| Crystal | Symmetry | Case | Method | Remark | Result | experiment |
|---|---|---|---|---|---|---|
| Na3Al3Sb4 | #220 | - | a learned potential, which relaxed it where DFT didn't | - | volume V from ML-potential-only geometry optimization 24.82 Å³ per atom; E_form (relaxed and evaluated with an ML potential) -0.245 eV/atom; energy above hull after MLIP-only relaxation 150 meV/atom | - |
| Mg3BN3 | P63/mmc | - | HSE06, on the structure from r2SCAN, of the electrons alone, at long wavelengths | - | refractive index n (HSE06) 1.926; birefringence Δn calculated with HSE06 0.213 | - |
| Mg3Ag8Ga5 | #65 | - | r2SCAN | - | formation energy from the elements -0.05 eV/atom | - |
| AgAlSiO4 | R-3m | - | HSE06 | - | calculated bandgap 3.83 eV | - |
| Co2Be3Si | #139 | - | r2SCAN | - | ρ_calc 5.33 g/cm³; formation energy with respect to competing phases 44 meV/atom; cohesive energy of the solid 4.54 eV/atom; density of states at the Fermi level 0.24 per eV per atom | - |
| Li8Sb2O9 | #12 | - | the RPA on the volume (on PBEsol's orbitals) | - | volume in the random-phase approximation 9.54 Å³ per atom | - |
| SrMn4O5 | P-1 | - | r2SCAN+U | - | cell volume per atom 12.1 Å³ per atom | - |
| MgAl2Se4 | #166 | - | HSEsol | - | net magnetization 0.00 μB per atom | - |
| NdZnSb2 | #129 | - | r2SCAN+rVV10 | - | cell volume per atom 25.4 Å³ per atom | - |
| TbCrO4 | I41/a | double counting: following, kelvin: 600 | PBEsol+DMFT at 600 K, paramagnetic | 4f levels left out; 4f moments left out | DMFT bandgap E_g in the PM phase 0.0 eV; largest PM-state long-lived site magnetic moment along one axis calculated with DMFT 0.9 Bohr magnetons; largest instantaneous local magnetic moment along one axis from DMFT 1.79 Bohr magnetons | - |
| LaReO4(SO4) | #119 | - | r2SCAN | - | ρ_calc 4.35 g/cm³; formation energy with respect to competing phases -4 meV/atom; cohesive energy of the solid 5.60 eV/atom | - |
| KF3 | #166 | - | r2SCAN+rVV10 | - | modulus of rigidity 16 GPa; E 41 GPa | - |
| SnSe (stannous selenide) | #198 | - | PBE | - | formation energy from the elements -0.23 eV/atom | SnSe (Pnma): formation enthalpy = -21.7 kcal/mol (298 K, hot-zone calorimetry) |
| Sr2FeRhO6 | #12 | - | r2SCAN+U | - | calculated bandgap 0.00 eV | - |
| CsBiF6 | R-3 | - | r2SCAN | - | modulus of rigidity 7 GPa; E 18 GPa | - |
| Li2Ni5O7 | #12 | - | r2SCAN | - | ρ_calc 5.84 g/cm³; formation energy with respect to competing phases 32 meV/atom; cohesive energy of the solid 4.67 eV/atom; density of states at the Fermi level 0.30 per eV per atom | - |
| LiFe2CrO4 | C2 | - | r2SCAN+U | - | ρ_calc 5.18 g/cm³; formation energy with respect to competing phases 52 meV/atom | - |
| Li2Si2O5 | C2221 | - | r2SCAN | - | ρ_calc 2.59 g/cm³; formation energy with respect to competing phases 53 meV/atom; cohesive energy of the solid 5.75 eV/atom | Li2Si2O5 (phase not stated): density = 2.45 g/cm³ (single crystal) |
| CsInO2 | #122 | - | HSE06 | - | calculated smallest valence-to-conduction band separation at the same k-point 3.41 eV | - |
| Na4Ni3F12 | #148 | - | r2SCAN+U | the magnetic order is undecided | maximum on-site magnetic moment 1.75 Bohr magnetons; net magnetization 0.21 T; energy of the lowest non-ferromagnetic order relative to the ferromagnetic state 0.0 meV per magnetic atom | - |
| Rb2CuMnCl6 | C2 | - | r2SCAN+U+rVV10 | - | maximum on-site magnetic moment 4.32 Bohr magnetons; net magnetization 0.00 T; energy of the lowest non-ferromagnetic order relative to the ferromagnetic state -4 meV per magnetic atom | - |
| AgBaSF | #129 | - | HSE06 | - | calculated smallest valence-to-conduction band separation at the same k-point 2.52 eV | - |
| Li2MgC | #225 | - | r2SCAN+rVV10 | - | formation energy from the elements 0.55 eV/atom | - |
| half-Heusler LiInSn | - | - | HSE06 | - | calculated smallest valence-to-conduction band separation at the same k-point 0.12 eV | - |
| K2NaFeO3 | Cmme | - | r2SCAN | - | calculated smallest valence-to-conduction band separation at the same k-point 2.67 eV | - |
| Mg4Fe3O8 | #71 | - | r2SCAN+U | - | ρ_calc 4.35 g/cm³; formation energy with respect to competing phases 64 meV/atom | - |
| CuAlO2 | I-4m2 | - | PBE | - | net magnetization 0.00 μB per atom | - |
| CrSCl (chromium thiochloride) | #59 | - | HSE06 | - | calculated smallest valence-to-conduction band separation at the same k-point 1.88 eV | - |
| LiCaBi | #129 | - | HSE06 | - | calculated bandgap 1.31 eV | - |
| Eu4N3Cl | R-3m | - | r2SCAN | - | modulus of rigidity 42 GPa; E 108 GPa | - |
| KCl3 | P2/m | - | r2SCAN | - | ρ_calc 1.85 g/cm³; formation energy with respect to competing phases 26 meV/atom; cohesive energy of the solid 2.36 eV/atom | - |
| Mn2Ni4GaGe | #12 | - | r2SCAN | - | maximum on-site magnetic moment 3.60 Bohr magnetons; net magnetization 1.13 T; spin polarization ratio at the Fermi energy (absolute value) 2 %; energy of the lowest non-ferromagnetic order relative to the ferromagnetic state 59 meV per magnetic atom | - |